orthorhombic Pb<sub>4</sub>CdTe<sub>3</sub>S<sub>2</sub> (Imm2) was studied in PBEsol (remark: doubtful: the cell and its end members may not have kept one structure), where its excess enthalpy over a mechanical mixture of Immm Pb<sub>4</sub>CdTe<sub>5</sub> and Immm Pb<sub>4</sub>CdS<sub>5</sub> equals 46.47 meV atom⁻¹.